DFT results

compound & case & theory & remark & smallest lattice constant [Å] & median of the lattice constants a, b and c [Å] & maximum lattice parameter [Å] & V per formula unit [Å3] & Δr$_{max}$ from ideal atomic positions [Å] \\
\hline
BiScO$_3$ in its ilmenite form & R$\bar{3}$ structure at its equilibrium lattice parameters & r2SCAN+rVV10 & not checked against measurements; the ilmenite-type cell's phonons weren't tested & 5.425 & 5.425 & 17.959 & 76.29 & 0.38 \\
TiO$_2$:Ce (α-PbO$_2$ structure, 1 Ce_Ti in the 8-f.u. cell) & cell and ions fully relaxed at 0 GPa, C2 & r2SCAN+rVV10 & not checked against measurements; the α-PbO2-type cell is partly reconstructed; the α-PbO2-type cell's phonons weren't tested & 4.675 & 4.948 & 5.542 & 32.04 & 0.37 \\
W-doped anatase TiO$_2$ (2 W on Ti sites and 1 Ti vacancy per 8 formula units) & space group P2, fully optimized lattice, most stable atomic arrangement found & r2SCAN+rVV10 & not checked against measurements & 3.822 & 3.822 & 9.328 & 34.05 & 0.33 \\
TiO$_2$:Si (α-PbO$_2$ structure, 4 Si_Ti in the 8-f.u. cell) & space group P1, single quasi-random configuration, relaxed stress-free cell & r2SCAN+rVV10 & not checked against measurements; the α-PbO2-type cell's phonons weren't tested & 4.327 & 4.672 & 5.245 & 26.50 & 0.21 \\
α-PbO$_2$-type TiO$_2$ co-doped with 1 In on Ti sites and 1 Cl on O sites in 8 formula units & space group P1, fully optimized lattice, most stable atomic arrangement found & r2SCAN+rVV10 & not checked against measurements; the α-PbO2-type cell's phonons weren't tested & 4.685 & 4.994 & 5.670 & 33.09 & 0.43 \\
defect-pyrochlore BiAlO3 & stress-free, space group Cc & r2SCAN+rVV10 & not checked against measurements; the defect-pyrochlore cell's phonons weren't tested & 8.488 & 10.614 & 11.624 & 65.42 & 1.80 \\
anatase TiO$_2$:Hf (1 Hf_Ti per 8 f.u.) & P$\bar{4}$2m structure at its equilibrium lattice parameters & r2SCAN+rVV10 & not checked against measurements & 3.800 & 3.800 & 9.676 & 34.92 & 0.11 \\
wurtzite MgO with 3 Be for Mg in 16 formula units & lowest arrangement found, stress-free, space group Pm & r2SCAN+rVV10 & not checked against measurements; the wurtzite cell's phonons weren't tested & 3.306 & 3.348 & 4.256 & 20.31 & 0.46 \\